## tetragonal Sc$_2$RhPd [P4/mmm, No. 123], Ni$_\text{Pd}$, 1-in-8 replacement
HSE03 results
density of states within about 0.4 eV of the Fermi level: 0.478 states/eV per atom

## trigonal NbW$_3$S$_7$Se [P3m1, No. 156]
LDA results
density of states within about 0.4 eV of the Fermi level: 0.215 states/eV per atom